crystal	space group	system	method	remark	result
NbMo7	#166	tantalum on the niobium site, site fraction 1/4	HSE06	-	electronic density of states near the Fermi level (within about 0.4 eV) 0.402 states/eV per atom
isoferroplatinum (FePt3)	-	scandium on the platinum site, site fraction 1/24	HSE06	not the ground state	electronic density of states near the Fermi level (within about 0.4 eV) 0.395 states/eV per atom; electron spin polarization in an energy window around E_F -22.12 %; maximum local spin moment 3.832 μ_B
PdAl2	#225	platinum on the palladium site, with 25% platinum	HSEsol	doubtful	electronic density of states near the Fermi level (within about 0.4 eV) 0.275 states/eV per atom
Sr2CaCu2	#127	neutral boron interstitial, supercell of 30 atoms	r2SCAN+D3(BJ)-ATM	-	electronic density of states near the Fermi level (within about 0.4 eV) 0.643 states/eV per atom
ScTa2Al4	#139	hafnium on the tantalum site, site fraction 1/8	LAK	-	electronic density of states near the Fermi level (within about 0.4 eV) 0.436 states/eV per atom
Hf2Zr5MoC4N4	#42	small pair separation	SG4	-	electronic density of states near the Fermi level (within about 0.4 eV) 0.272 states/eV per atom
FeB-type titanium monoboride	-	gallium on the boron site, with 25% gallium	r2SCAN-L	-	electronic density of states near the Fermi level (within about 0.4 eV) 0.582 states/eV per atom
Au3Cu5Sn8	P-3m1	neutral Au-on-Sn antisite (site 4 of 4), 48-atom cell	r2SCAN+D3(BJ)	-	electronic density of states near the Fermi level (within about 0.4 eV) 0.327 states/eV per atom
NbZn2Ga	#123	-	rev-vdW-DF2	-	electronic density of states near the Fermi level (within about 0.4 eV) 0.234 states/eV per atom
BaPdSi3	#107	bismuth on the silicon site (5-fold site), site fraction 1/15	HSE12s	-	electronic density of states near the Fermi level (within about 0.4 eV) 0.291 states/eV per atom
CaLa2Zn	#71	neutral calcium-site vacancy, supercell of 36 atoms	HISS	-	electronic density of states near the Fermi level (within about 0.4 eV) 0.754 states/eV per atom
TaSiC2	Cm	-	r²SCAN	-	electronic density of states near the Fermi level (within about 0.4 eV) 0.281 states/eV per atom